{"formula": "α-AlF3(01-12) with an added AlF3 monomer", "case": "ligand transfer F* + SiBr4 → Br* + SiFBr3, which hands Br to the added Al atom (originally bonded to 5 F), 1.92 nm² supercell", "xc": "r²SCAN+rVV10", "bromine-aluminum distance in the transition-state geometry, for the bond that forms [Å]": 2.40, "silicon-fluorine distance in the transition-state geometry, for the bond that forms [Å]": 1.81, "silicon-bromine distance in the transition-state geometry, for the bond that breaks [Å]": 2.63, "fluorine-aluminum distance in the transition-state geometry, for the bond that breaks [Å]": 1.83, "lower bound for the TS imaginary mode (magnitude) [1/cm]": 28}
{"formula": "fluorinated α-Al2O3(0001), with 15.3 F per nm²", "case": "ligand transfer F* + BBr3 → Br* + BFBr2, which hands Br to a top Al atom (originally bonded to 3 O and 3 F), 1.37 nm² cell", "xc": "r²SCAN+rVV10", "bromine-aluminum distance in the transition-state geometry, for the bond that forms [Å]": 2.39, "boron-fluorine distance in the transition-state geometry, for the bond that forms [Å]": 1.49, "boron-bromine distance in the transition-state geometry, for the bond that breaks [Å]": 2.25, "fluorine-aluminum distance in the transition-state geometry, for the bond that breaks [Å]": 1.95, "lower bound for the TS imaginary mode (magnitude) [1/cm]": 72}